DFT results

The reaction [C6H6N]* + HfCl4 → Cl* + [C6H6N]HfCl3 at a full inhibitor layer of aniline (bound by aniline → C6H6N* + ½ H2; 3.5 per nm²) on W(110) surface covered by half a monolayer of oxygen on triply coordinated sites in a (2×1) pattern (supercell area of 1.70 nm²) was studied in r²SCAN+rVV10 (remark: not checked against measurements; from a constrained structure, not a true saddle; the top may be a constrained point on the way into the layer), where its transition-state energy (relative to the separated reactants) equals 0.97 eV.

Within transition-state theory on optB88-vdW//r²SCAN+rVV10, the reaction Mo(CO)6 → Mo(CO)5* + CO on Cl-terminated monoclinic HfO$_2$($\bar{1}$11) (2.3 terminal and 6.9 bridging Cl nm⁻²) (1.31 nm² slab cell, gas phase at 10 Pa) (remark: r2SCAN+rVV10 missed its lab check on sticking probabilities; includes the strain of a crowded layer) is found to have a log10 of the net rate per site in s⁻¹, ignoring competing reactions (150 °C) of -9.7, a log10 of the net rate per site in s⁻¹, ignoring competing reactions (250 °C) of -7.7, a log10 of the net rate per site in s⁻¹, ignoring competing reactions (350 °C) of -6.2 and a log10 of the net rate per site in s⁻¹, ignoring competing reactions (450 °C) of -5.2.

Mo(CO)6 adsorbed on a full inhibitor layer of ethanethiol (bound by EtSH → C2H5S* + ½ H2; 5.0 per nm²), less one molecule per cell, on clean TiN(100) (1.78 nm² slab cell, gas phase at 10 Pa) was studied in transition-state theory on optB88-vdW//r²SCAN+rVV10 (remark: not checked against measurements; with estimated vibrations), where its log10 of the equilibrium fractional coverage by the intact molecule, ignoring reactions (250 °C) equals -7.4.

Within rev-vdW-DF2//r²SCAN+rVV10, the reaction MoH2(C5H5)* + H2 → MoH3(C5H5)* + H* (with that H on an atom that held the fragment) on amorphous Si3N4 with 4.3 NH2 and 4.3 NH per nm², carrying the product of N-H* + MoCp2H2 → N-MoH2(C5H5)* + CpH (1.16 nm² cell) (remark: not checked against measurements; includes a rearrangement of the surface; its edge-sharing tetrahedra may be unusually reactive; one patch of a glass that a learned potential made; the slab has a lower form) is found to have an activation barrier (from the adsorbed state) of 0.76 eV.

Within rev-vdW-DF2//r²SCAN+rVV10, SiH2I2 adsorbed on a full inhibitor layer of (dimethylamino)trimethylsilane (bound by SiMe3(NMe2) + H* → SiC3H9* + C2H7N; 2.8 per nm²) on amorphous SiO$_2$ surface with an OH density of 4.1 nm⁻² (supercell area of 1.45 nm²) (remark: not checked against measurements; one patch of a glass that a learned potential made; the slab has a lower form) is found to have a molecular adsorption energy (negative if bound) of -0.39 eV.

The reaction Ru(tmm)(CO)3 → Ru(tmm)(CO)2* + CO* (Ru(tmm)(CO)3 = tricarbonyl(trimethylenemethane)ruthenium) at a full inhibitor layer of aniline (bound by aniline → C6H6N* + ½ H2; 3.9 per nm²) on Cu(100) (clean surface) (supercell area of 1.01 nm²) was studied in rev-vdW-DF2//r²SCAN+rVV10 (remark: not checked against measurements; a surface atom is drawn up, over an unknown barrier; from a constrained structure, not a true saddle), where its transition-state energy (relative to the separated reactants) equals 1.98 eV, its activation barrier (from the adsorbed state) equals 2.50 eV and its shift of the transition-state energy by the inhibitor (inhibited less uninhibited surface, each at its best site) equals 2.48 eV.

Within r²SCAN+rVV10, H2 adsorbed on amorphous TiO$_2$ carrying chemisorbed O-Ru(EtCp)* (from Ru(EtCp)(NC4H4) + O-H*, pyrrole eliminated), 4.1 OH per nm² (supercell area of 1.46 nm²) (remark: one patch of a glass that a learned potential made) is found to have a shortest distance from the molecule's H to the surface's Ru of 1.71 Å, an elongation of the molecule's most stretched H-H bond on adsorption of 19 % and a net Bader charge of the adsorbed molecule of -0.05 e.

The reaction [C4H9S]* + Ru(EtCp)2 → EtCp* + [C4H9S]Ru(EtCp) (Ru(EtCp)2 = bis(ethylcyclopentadienyl)ruthenium) at a full inhibitor layer of butanethiol (bound by BuSH → C4H9S* + ½ H2; 5.0 per nm²) on Mo(110), with half a layer of O in threefold hollows (2×1) (1.82 nm² cell) was studied in rev-vdW-DF2//r²SCAN+rVV10 (remark: not checked against measurements; a product has no bond to the surface, and might desorb), where its reaction energy (from the separated reactants to the separated products) equals 3.44 eV.

H2 adsorbed on amorphous WO3 with 4.1 OH per nm² (a model of tungsten's native oxide), carrying the product of O-H* + Ru(acac)2(CO)2 → O-Ru(acac)(CO)2* + Hacac (1.46 nm² slab cell, gas phase at 10 Pa) was studied in transition-state theory on optB88-vdW//r²SCAN+rVV10 (remark: not checked against measurements; one patch of a glass that a learned potential made; the precursor's own reaction is doubtful), where its log10 of the equilibrium fractional coverage by the intact molecule, ignoring reactions (250 °C) equals -8.2.

Within transition-state theory on optB88-vdW//r²SCAN+rVV10, the reaction [C4H9Si]H* + Hf(NMe2)4 → [C4H9Si]Hf(NMe2)3* + HNMe2 (Hf(NMe2)4 = tetrakis(dimethylamido)hafnium) at a full inhibitor layer of butylsilane (bound by SiH3(nBu) → SiC4H10* + H2; 6.3 per nm²) on Ru(0001) (clean surface) (1.57 nm² slab cell, gas phase at 10 Pa) (remark: not checked against measurements; from a constrained structure, not a true saddle; the final products' energy is unknown; the reference layer relaxed to a lower form; with estimated vibrations) is found to have a log10 of the net rate per site in s⁻¹, ignoring competing reactions (150 °C) of -132.3, a log10 of the net rate per site in s⁻¹, ignoring competing reactions (250 °C) of -108.3 and a log10 of the net rate per site in s⁻¹, ignoring competing reactions (350 °C) of -92.0.

Within transition-state theory on r²SCAN+rVV10, the reaction [C2H3O2]* + MoCl5 → Cl* + [C2H3O2]MoCl4* at a full inhibitor layer of acetic acid (bound by AcOH + OH* → C2H3O2* + H2O; 4.1 per nm²) on model native oxide of Mo: a-MoO$_3$, 4.1 OH nm⁻² (1.46 nm² slab cell, gas phase at 10 Pa) (remark: not checked against measurements; a structure isn't fully relaxed; from a constrained structure, not a true saddle; one patch of a glass that a learned potential made; the product can fall back, so it assumes a further step that takes 1 s; the reference layer relaxed to a lower form; with estimated vibrations) is found to have a log10 of the net rate per site in s⁻¹, ignoring competing reactions (250 °C) of -4.2, a log10 of the net rate per site in s⁻¹, ignoring competing reactions (400 °C) of -6.3 and a log10 of the net rate per site in s⁻¹, ignoring competing reactions (550 °C) of -7.6.

The reaction O-[C8H11O2Si]* + MoO2Cl2 → O-MoOCl2(O[C8H11O2Si])* at a full inhibitor layer of trimethoxy(phenyl)silane (bound by SiPh(OMe)3 + H* → SiC8H11O2* + CH4O; 1.8 per nm²) on amorphous Al$_2$O$_3$ surface with an OH density of 7.2 nm⁻² (1.11 nm² slab cell, gas phase at 10 Pa) was studied in transition-state theory on optB88-vdW//r²SCAN+rVV10 (remark: not checked against measurements; a higher saddle may lie on the way; an unconfirmed saddle; one patch of a glass that a learned potential made; the product can fall back, so it assumes a further step that takes 1 s; the slab has a lower form; with estimated vibrations), where its log10 of the net rate per site in s⁻¹, ignoring competing reactions (250 °C) equals -4.1, its log10 of the net rate per site in s⁻¹, ignoring competing reactions (400 °C) equals -6.4 and its log10 of the net rate per site in s⁻¹, ignoring competing reactions (550 °C) equals -7.9.

The reaction Ge-H* + MoOCl4 → Ge-(MoOCl4·H)* on Si$_{0.5}$Ge$_{0.5}$(100) carrying OH on the Si and H on the Ge of each dimer, alternately on either side of the row (supercell area of 1.22 nm²) was studied in optB88-vdW//r²SCAN+rVV10 (remark: r2SCAN+rVV10 missed its lab check on barriers; an electron probably moves on adsorption; one random arrangement of the alloy), where its activation barrier (from the adsorbed state) equals 1.20 eV.

Bis(cyclopentadienyl)ruthenium adsorbed on hydroxylated (0001) face of hexagonal wurtzite ZnO with OH in bridging positions at 5.6 groups per nm² (supercell area of 1.08 nm²) was studied in transition-state theory on ωB97M-V//r²SCAN+rVV10 (remark: not checked against measurements; the polar slab has an unscreened field), where its Arrhenius activation energy of molecular desorption (250 °C) equals 0.71 eV, its log10 of the rate constant of molecular desorption in s⁻¹ (150 °C) equals 7.6, its log10 of the rate constant of molecular desorption in s⁻¹ (250 °C) equals 9.2, its log10 of the rate constant of molecular desorption in s⁻¹ (350 °C) equals 10.3 and its log10 of the rate constant of molecular desorption in s⁻¹ (450 °C) equals 11.1.